monoclinic Li2TaO3 (#12), Imm2 order | SCAN+rVV10 | density of states N(E) averaged over approximately EF ± 0.4 eV: 0.172 states/eV per atom
orthorhombic Co4RhNiAl6 (#44), -0.5% uniaxial strain along [001] | PBEsol | density of states N(E) averaged over approximately EF ± 0.4 eV: 0.515 states/eV per atom | spin polarization near EF: 6.93 % | maximum local spin moment: 0.220 Bohr magnetons | strain energy Es: 0.194 meV/atom | tension-positive uniaxial stress: -1.163 GPa
orthorhombic Fe3Ga2Si4 (#63) | HSE06 | density of states N(E) averaged over approximately EF ± 0.4 eV: 0.144 states/eV per atom
tetragonal Fe3B (triiron boride) (#121), -2.4% biaxial strain in the (100) plane | r2SCAN | density of states N(E) averaged over approximately EF ± 0.4 eV: 0.555 states/eV per atom | spin polarization near EF: -26.15 % | maximum local spin moment: 2.373 Bohr magnetons
hexagonal Mg4Pd2GaAl (#187) | HSE06 (remark: doubtful: the k-mesh, or the interpolation on it, may be too coarse) | density of states N(E) averaged over approximately EF ± 0.4 eV: 0.279 states/eV per atom
monoclinic Ru2CuAl6 (#15) | r2SCAN+SOC | density of states N(E) averaged over approximately EF ± 0.4 eV: 0.454 states/eV per atom | configurational energy (Immm ordering taken as zero): -0.075 meV/atom
monoclinic C4H9As7 (#11) | LDA | density of states N(E) averaged over approximately EF ± 0.4 eV: 0.109 states/eV per atom
trigonal CdGeTeO6 (#162), -1.5% biaxial strain in the (0001) plane | rev-vdW-DF2 | density of states N(E) averaged over approximately EF ± 0.4 eV: 0.576 states/eV per atom | strain energy Es: 5.866 meV/atom | average in-plane stress (tensile positive): -4.705 GPa
tetragonal Ta2Ir5RuAl4 (#139) | PBEsol | density of states N(E) averaged over approximately EF ± 0.4 eV: 0.392 states/eV per atom
triclinic Co6PdPt3Ni4 (#1) | HSE06 | density of states N(E) averaged over approximately EF ± 0.4 eV: 0.287 states/eV per atom | spin polarization near EF: -26.85 % | maximum local spin moment: 2.281 Bohr magnetons
trigonal HfMo3Se2Te6 (#156), -2.4% uniaxial strain along [0001] | PBEsol | density of states N(E) averaged over approximately EF ± 0.4 eV: 0.243 states/eV per atom
orthorhombic Nb6MoPd (#65) | TPSS | density of states N(E) averaged over approximately EF ± 0.4 eV: 0.843 states/eV per atom